Calculated properties

## Ni₄Cr₃V₉ [P4̄2m]
DFT-r2SCAN results
largest atomic moment: 2.33 μB
magnetisation: 0.01 T
size of the spin polarisation at Fermi level: 5 %

## Mn₂CaGeN₄ [P1]
DFT-r2SCAN results
energy of formation: -0.60 eV/atom

## Ru₂SnSe₄ [P1]
r2SCAN+rVV10 results
remark: the magnetic order is undecided
largest atomic moment: 0.06 μB
magnetisation: 0.00 T
size of the spin polarisation at Fermi level: 1 %
lead of parallel spins over the best other order: 0.0 meV per magnetic atom

## NiAu2As2 [P2/m]
r2SCAN+rVV10 results
net moment: 0.00 μB/atom

## MnO [C2/c]
DFT-r2SCAN results
density: 4.75 g/cm³
energy above competing phases: 43 meV/atom
cohesive energy: 4.90 eV/atom
observed: MnO (Fm-3m): density 5.39 g/cm³ (single crystal, 298 K), cohesive energy 915.1 kJ/mol, or 4.742 eV per atom (enthalpy of atomisation at 298 K)

## Sr4PbO6 [R-3c]
DFT-HSE06 results
net moment: 0.00 μB/atom

## RhMn₄SiB₂ [I4/mcm]
DFT-r2SCAN results
volume: 11.2 Å³/atom

## CaFeRuO4 [Pnma]
r2SCAN+U results
volume: 10.8 Å³/atom

## MgSnSe [Cmcm]
r2SCAN+rVV10 results
density: 5.25 g/cm³
energy above competing phases: 84 meV/atom
cohesive energy: 3.56 eV/atom
states at Fermi level: 0.14 per eV per atom

## Ir₃Ru₂Ti₃Si₂O₂₀ [Cmmm]
r2SCAN+U results
density: 7.24 g/cm³
states at Fermi level: 0.145 per eV per atom

## WPt₂O₅ [I4₁/a]
DFT-r2SCAN results
net moment: 0.00 μB/atom

## BaClF5 [P21/m]
DFT-HSE06 results
calculated band gap: 5.50 eV